Calculated properties

| Compound | Symmetry | Case | Theory | Remark | Result |
|---|---|---|---|---|---|
| a-InGaZnO$_{4}$ obtained at a quenching rate of 270 K ps⁻¹ | - | Zn atom (bonded to 4 O; 3.45 Å from the defect) at an O vacancy (charge 0; the missing O was bonded to 1 In, 1 Ga and 1 Zn; nearest metals Ga at 1.6 Å, In at 2.4 Å, Zn at 2.5 Å, Zn at 2.8 Å and In at 3.0 Å) | r2SCAN | not checked against measurements; a learned potential made the glass; it may ionize in a larger cell; with the core hole its sign may differ | initial-state Zn 1s binding energy relative to the average for zinc in the defect-free film 0.03 eV; Zn 1s BE shift (initial state only, same atom, defective minus pristine) 0.02 eV |
| tungsten silicide | I4/mmm, tetragonal | vacancy-mediated migration of Co, on the W sublattice, in a pair with one W vacancy | PBEsol on r2SCAN geometries | not checked against measurements; may not be converged with the cell's size | solute–vacancy binding energy (positive = attractive) 0.25 eV |
| P63mc ZnO containing 1.2×10²¹ cm⁻³ of H_O substitutional defects (2.78% of O sites) | - | ordered doping, neutral 3m-symmetry centers, lattice parameters constrained to undoped r2SCAN values, excluding spin-orbit coupling | r2SCAN | not checked against measurements; another form is close in energy, and other methods may prefer it | Fermi level relative to the conduction band minimum of the undoped host at the same electron concentration with a jellium background 1.222 eV |
| gas-phase ion-pair dissociation e⁻ + CF$_{3}$CHF → C$_{2}$HF$_{3}$⁺ + F⁻ + e⁻ | - | parent molecule: 1,2,2,2-tetrafluoroethyl radical | PBE0-D3(BJ)//ωB97X-D3(BJ) | not checked against measurements | reaction threshold energy from thermochemistry at 0 K 9.48 eV |
| F-terminated α-Al$_{2}$O$_{3}$(0001) (15.3 F/nm²) | - | reaction Al* + F* + H(Me2amd)(g) → Al(Me2amd)* + HF(g) (Me2amd = N,N'-dimethylacetamidinate) at a top Al atom (originally bonded to 3 O and 3 F), cell area 1.37 nm² | HSE06-D3(BJ)//r2SCAN+rVV10 | not checked against measurements | reaction energy ΔE for taking up the ligand 2.04 eV |
| one zinc atom on free-standing graphene with a double vacancy whose 4 edge atoms are replaced by nitrogen | - | - | rev-vdW-DF2 on r2SCAN+rVV10 geometries | the same calculation in r2SCAN+rVV10 missed its lab check | depth of the deepest binding site below the free-atom energy (positive if bound) 3.39 eV; ΔE at the most stable site, relative to an adatom on the defect-free sheet -3.26 eV |
| bare W(110) substrate | - | ordered monolayer of the phosphonic acid C6H6F9O3P (R-PO(OH)2 → RPO3H* + ½ H2, R = 1H,1H,2H,2H-perfluorohexyl), 1-molecule cell, 3.54 molecules/nm² | rev-vdW-DF2 | this kind of calculation missed its lab check | monolayer thickness d between the uppermost atoms of the uncoated substrate and of the molecules, neglecting H 10.8 Å |
| proton dissociation step [Ru(NO$_{3}$)(H$_{2}$O)$_{5}$]^2+ <=> [Ru(NO$_{3}$)(OH)(H$_{2}$O)$_{4}$]^+ + H^+ in water | - | ligand, in any protonation state: nitrate | r2SCAN-D4/SMD//B3LYP-D4 with 12 explicit outer waters | the same calculation in ωB97M-V/SMD missed its lab check; the method's mean absolute error on like measurements is 2.6 log units | pK_a at 25 °C 1.0 |
| hydroxylated α-cristobalite SiO$_{2}$(101) with 4.9 single silanols per nm² | - | reaction Ta-O-H* + HfCl4 → Ta-O-HfCl3* + HCl (next cycle's ligand exchange; following O-H* + TaCl5 → O-TaCl4* + HCl and then O-TaCl4* + H2O → O-TaCl3(OH)* + HCl and then O-TaCl3(OH)* + H2O → O-TaCl2(OH)2* + HCl and then O-TaCl2(OH)2* + H2O → O-TaCl(OH)3* + HCl and then O-TaCl(OH)3* + H2O → O-Ta(OH)4* + HCl; the grafted Ta is bonded to one O and one OH of the surface), surface supercell of 1.63 nm² | r2SCAN+rVV10 | - | Bader atomic charge Q(O) of the reacting atom in the transition-state structure -1.18 e; Bader atomic charge Q(H) of the reacting atom in the transition-state structure 0.48 e; Bader atomic charge Q(Hf) of the reacting atom in the transition-state structure 2.55 e; Bader atomic charge Q(Cl) of the reacting atom in the transition-state structure -0.52 e |
| first transition state in the aqueous cleavage of the Sn-O bond of Sn(OH)3-OSn(OH)3 (a cluster model of SnO2) by NH2OH (by its O) | - | 3 further explicit waters, etchant at 1 mol/L, a path on which the metal first binds the new group; at this point: Sn-O forms | ωB97M-V/SMD//B3LYP-D4 | - | Sn(central)–O(leaving) Wiberg index 0.41; IAO partial charge of the central Sn 1.97 e; leaving O atom charge (IAO) -0.85 e; WBI(Sn–O, forming) 0.04 |
| reaction 3/2 Mo(s) + MoOCl4(g) → 2 MoCl2(s) + 1/2 MoO2(s) | - | - | RPBE//rev-vdW-DF2 | this method missed its lab check, putting depositions too far uphill | electronic energy change of the reaction, ΔE -1.34 eV; Gibbs reaction energy at 200 °C, all gases at 1 bar each -0.16 eV; Gibbs reaction energy at 300 °C, all gases at 1 bar each 0.08 eV; Gibbs reaction energy at 400 °C, all gases at 1 bar each 0.31 eV |
| the gas-phase dissociative electron attachment e⁻ + CrOCl → CrO⁻ + Cl | - | - | CCSD(T)//ωB97X-D3(BJ) | not checked against measurements; some of this molecule's thresholds have a large triples correction; a ground state's spin is unsure | reaction threshold energy from thermochemistry at 0 K 3.35 eV |
| t-phase Hf$_{0.5}$Zr$_{0.5}$O$_{2}$ (space group P42/nmc) | - | 0 GPa, Hf$_{16}$Zr$_{16}$O$_{64}$ quasirandom supercell, single configuration | r2SCAN+rVV10 | not checked against measurements | isotropic aggregate bulk modulus, (K$_{V}$ + K$_{R}$)/2 202 GPa; Hill-averaged shear modulus 76 GPa |
| the gas-phase reaction MoH2Cp2 + SiH3OH → MoH(OSiH3)Cp2 + H2 | - | second reactant: a molecular model of a lone silanol, in its smallest model; surface modeled: silica | PBE0-D3(BJ)//ωB97X-D3(BJ) | not checked against measurements | enthalpy change of the reaction at 298 K 12.2 kJ mol⁻¹ |
| enol of pentane-2,4-dione adsorbed on the clean (100) face of MgO | - | molecularly adsorbed at 0.71 per nm² | r2SCAN+rVV10 | at best metastable, as a reacted form is lower in r2SCAN+rVV10 | net Bader charge of the adsorbate -0.08 e; ΔE$_{vac}$ on adsorption -0.64 eV |
| surface reaction CH$_{2}$NCH$_{2}$_ads → CH$_{2}$NCH_ads + H_ads on single-crystal Cu(111) | - | - | RPBE//rev-vdW-DF2 | - | activation barrier relative to the adsorbed reactant 1.12 eV |
| fluorinated ($\bar{1}$11) surface of monoclinic HfO$_{2}$ with 18.3 F atoms per nm² | - | O atom (bonded to Mo, and to Hf of the surface) of intact adsorbed MoO2Cl2, surface coverage 0.76 nm⁻² | r2SCAN ΔSCF on r2SCAN+rVV10 geometries | not checked against measurements; the surface is metastable, as it has a lower form; a bond of the surface opens | O 1s XPS chemical shift referenced to the O atom bonded to Mo in the free MoO$_{2}$Cl$_{2}$ molecule -0.20 eV; initial-state term of ΔE$_{B}$(O 1s) relative to O attached to Mo in MoO$_{2}$Cl$_{2}$ gas 1.00 eV; final-state contribution to the O 1s core-level shift relative to O bonded to Mo in gas-phase MoO$_{2}$Cl$_{2}$ -1.20 eV |
| polar orthorhombic (Pca21) HfO2 with La on 6.25% of the cation sites and compensating vacancies on 1.56% of the O sites | - | (001) film at +1% biaxial strain, one quasi-random Hf30La2O63 cell, single domain, axis 1 the long one and 3 along the polarization as counted from fluorite | PBEsol | not checked against measurements | 33 component of the piezoelectric stress tensor e -1.68 C/m²; 31 component of the piezoelectric stress tensor e -2.14 C/m²; 32 component of the piezoelectric stress tensor e -1.59 C/m²; 15 component of the piezoelectric stress tensor e -0.46 C/m²; 24 component of the piezoelectric stress tensor e 0.51 C/m² |
| self-trapped-hole peroxide center with net charge +2 in amorphous Ga-Zn mixed oxide ([Ga]:[Zn] = 5:1) | - | on atoms within a few Å of an O site at the top of the valence band, originally bonded to Ga at 1.75 Å, Ga at 1.79 Å, Fermi level at the conduction band minimum, against the perfect film | HSE06 | a learned potential made the glass; not checked against measurements, and a related check on crystals missed; one site in one model | formation energy in charge state +2 4.91 eV |
| 2H-aluminium nitride | - | N$_{\mathrm{Al}}$, total magnetic moment 0 μB for q = 0 and 1 μB for q = -1, metastable configuration at q = 0 | r2SCAN | a lower electronic state was found; such barriers missed their lab check, and real ones can be far lower | classical electron-capture energy barrier from the crossing of the configuration-coordinate curves, initial charge 0 1.50 eV; electron capture barrier from Marcus theory (initial charge state 0) 1.11 eV; nonradiative hole capture barrier in the Marcus approximation, charge state -1 before capture 0.31 eV |
| amorphous In-Ga-Zn oxide (In:Ga:Zn = 1:3:2) | - | In atom (neighbours O at 2.05, 2.06, 2.08 and 2.11 Å; nearest metal Zn at 3.10 Å; 3.49 Å from the defect) at interstitial H (charge +1; as a hydroxyl; nearest metals Zn at 2.5 Å, In at 2.7 Å, Zn at 2.8 Å, Ga at 3.0 Å and Zn at 3.0 Å) | LAK ΔSCF on r2SCAN geometries | not checked against measurements; a learned potential made the glass; without the cell's charged background, about 0.2 eV higher per unit of positive charge | core-electron binding energy shift ΔCEBE of In 3d from the In mean in the defect-free film 0.07 eV |
| gaseous RuF3⁺ | - | triplet, cation of: ruthenium trifluoride | r2SCAN-D4//ωB97X-D3(BJ) | the singlet is spin-contaminated, so the true gap is probably about twice this; a ground state's spin is unsure | electronic energy difference (singlet minus triplet) 0.27 eV |
| Nb adatom on the Nb/Si-terminated (11$\bar{2}$0) surface of C40 NbSi$_{2}$ | - | most stable bulk-truncated termination | RPBE | the same calculation in r2SCAN missed its lab check on pure metals' adatoms; a lower path may exist; may not be converged with the cell's size; this ideal face wouldn't be stable in equilibrium | migration barrier along [001] 3.00 eV; activation energy Q for [001] diffusion, formation plus migration, at exact stoichiometry and 300 °C 4.24 eV; migration energy in the [001] direction referenced to the lowest metastable state on the path 1.74 eV |
| elemental ruthenium | P6$_{3}$/mmc, hexagonal | isolated 0.94 nm thick (10$\bar{1}$0) slab, 8-atomic-layer slab, Ru-terminated on both sides with an unrelaxed first interlayer spacing of 0.78 Å | r2SCAN | magnetic here, unlike the bulk, perhaps spuriously; functionals differ widely on its moments | DOS at E$_{F}$ 1.03 states/(eV atom) |